First-principles data

Within r²SCAN with spin–orbit coupling, p-type transport in B1 RbF is found to have a S at carrier concentration 1e+18 cm⁻³ and T = 300 K of 912 uV/K, a S at carrier concentration 1e+19 cm⁻³ and T = 300 K of 714 uV/K, a S at carrier concentration 1e+20 cm⁻³ and T = 300 K of 516 uV/K and a S at carrier concentration 1e+21 cm⁻³ and T = 300 K of 321 uV/K. ZrRhP (Pnma) was studied in r2SCAN, where its mean linear CTE at 300 K equals 8.6 ppm/°C, its average linear CTE (300–1000 K) equals 9.2 ppm/°C, its full-QHA average linear expansion coefficient α at 300 K equals 9.1 ppm/°C, its thermodynamic Gruneisen parameter (300 K) equals 2.17, its thermal pressure coefficient at 300 K equals 5.3 MPa/K and its ΔV$_{ZP}$/V$_{static}$ equals 0.42 % of volume.